| compound | case | functional | result |
|---|---|---|---|
| Sb_2 on clean InP(110) | lowest flat-lying form | r2SCAN+rVV10 | min. d(Sb–Sb), intracluster 2.79 Å; minimum distance to surface P atoms 2.67 Å; Bader net charge on the supported cluster (positive = electron-deficient) 0.12 e; cluster net spin magnetic moment from Hirshfeld analysis 0.0 μ_B; adhesion energy of the cluster to the support, without cluster relaxation energy (positive = attractive) 2.35 eV |
| a 3-atom Sb cluster on monolayer 1T-PtSe2 | lowest flat-lying form | r2SCAN+rVV10 | min. d(Sb–Sb), intracluster 2.73 Å; minimum distance to surface Se atoms 2.83 Å; Bader net charge on the supported cluster (positive = electron-deficient) 0.34 e; cluster net spin magnetic moment from Hirshfeld analysis 0.4 μ_B; adhesion energy of the cluster to the support, without cluster relaxation energy (positive = attractive) 0.93 eV |